Simulation summary

Formula, System, Theory, Remark, Initial-state Zn 1s core-level shift (CLS) from the mean Zn binding energy in the defect-free film [eV], Initial-state ΔBE(Zn 1s) vs. the same atom without the defect [eV]
a-GaZnO (Ga:Zn = 1:5), "Zn atom (bonded to 4 O; 3.79 Å from the defect) at an O vacancy (charge +2; the missing O was bonded to 4 Zn; nearest metals Zn at 2.1 Å, Zn at 2.4 Å, Zn at 2.5 Å, Zn at 2.5 Å and Zn at 3.0 Å)", r2SCAN, "not checked against measurements; a learned potential made the glass; without the cell's charged background, about 0.2 eV higher per unit of positive charge; with the core hole its sign may differ", 0.45, -0.03